DFT results

* GeO<sub>8</sub>Si<sub>2</sub>Sn [Pm]: PBEsol average distance between Ge and its 6 nearest neighbours 1.893 Å, average distance between Sn and its 6 nearest neighbours 2.025 Å
* HfSe<sub>2</sub>Te<sub>2</sub>Zr [P2/m], nanosheet, layer count 1: PBE+D3(BJ) energy of cleavage 0.48 J/m²
* Au2SnTe3 [Imm2], (100) surface, 4.6 Å film: PBE computed energy gap 0.00 eV
* Bi<sub>2</sub>MnTe<sub>4</sub>, nanosheet: PBEsol E<sub>vac</sub> − E<sub>VBM</sub> 4.65 eV